Computed values

Task: estimate the r²SCAN+rVV10 result for the (221) surface plane of Mn2ZnSn (Cmcm).
Answer: workfunction 4.29 eV